Computed values

GW (G₀W₀@PBEsol) gives chalcopyrite ZnSiP2 (I-42d, tetragonal) a calculated widest gap near the Fermi level of 1.808 eV and a calculated gap between filled and empty levels of 1.808 eV. When ZnSiP2 (I-42d) is measured, the band gap is 2.2 eV (approximate value).

r2SCAN predicts that rhombohedral Pb3CdS2Se2 (R-3m, rhombohedral) has a hole mass (harmonic mean over directions) of 0.334 m_e.

r2SCAN+D3(BJ) gives a sheet of Cu2ZrS3 an electron affinity of 4.6 eV.

WC predicts that Ru3Rh2CoAl6 (Immm) has a density of states within about 0.4 eV of the Fermi level of 0.509 states/eV per atom.

r2SCAN+SOC predicts that neutral H in an interstitial position (H_i) in cubic Ba2ScPbO6 (Fm-3m, cubic) (40-atom cell) (remark: doubtful: the average over energy may be far from the value at the Fermi level itself, and can even change the other way) has a density of states within about 0.4 eV of the Fermi level of 0.715 states/eV per atom.

vdW-DF2 gives In substituting for Pb in CsKCdPb (Ama2) (1 in 8) a net spin moment of the cell of 0.912 μB and a largest spin moment on one atom of 0.103 μB.

HSE06 gives the (010) surface of monoclinic Sr2GaSbP (P21/m, monoclinic) (8.8 Å film) an ionization energy of 4.2 eV.

HSE06 predicts that a (100)-oriented slab of CaScTaIr2 (about 9 Å thick, with Cu for the outermost Ir) has a net moment of 0.2 μB/atom.

HSE06 gives Zn replacing Si (ZnSi) in tetragonal Ba3SiO5 (I4/mcm, tetragonal) (1 in 4) a substitution energy of 9.7 eV.

HSE06 predicts that the (100) surface of tetragonal Au4Cu4In (I4/m, tetragonal) (8.0 Å film) (remark: doubtful) has a density of states within about 0.2 eV of the Fermi level of 0.242 states/eV per atom.

MACE-MPA-0 (machine-learned potential) gives triclinic Ta3NbV2N3 (P1, triclinic) an energy of formation of -0.9 eV/atom.

DD-RSH-CAM gives Pb replacing Bi (PbBi) in rhombohedral BiTlF6 (R-3, rhombohedral) (1 in 4) (remark: doubtful) a calculated widest gap near the Fermi level of 2.864 eV.

MACE-MPA-0 (machine-learned potential) gives tetragonal CoCu3Al4 (P4/mmm, tetragonal) a shear modulus (Hill average) of 45.75 GPa, a Young's modulus (Hill average) of 123.4 GPa, an elastic constant C11 of 178.9 GPa, an elastic constant C12 of 122.3 GPa, an elastic constant C13 of 123.7 GPa and an elastic constant C33 of 140.6 GPa.

PBEsol predicts that cubic Sr2SiGeS6 (Fm-3m, cubic) has a volume of 21 Å³/atom.

r2SCAN+D3(BJ)-ATM gives Cu replacing Ca (CuCa) (site 2 of 2) in two-layer pseudowollastonite (CaSiO3) (C2/c, monoclinic) (1 in 6) a calculated widest gap near the Fermi level of 3.140 eV and a calculated gap between filled and empty levels of 1.859 eV.

PET-OMat-S (machine-learned potential) gives In replacing Mg (InMg) (13-fold site) in monoclinic Mg6RhAg (C2/m, monoclinic) (1 in 24) a substitution energy of 0.0 eV.